{"formula": "MnCo3", "sg": "Pm-3m, #221", "xc": "PET-OMat-S (machine-learned potential)", "polycrystalline P-wave velocity [km s⁻¹]": 5.683, "vt (polycrystal) [km s⁻¹]": 3.929, "θD^el [K]": 584.1}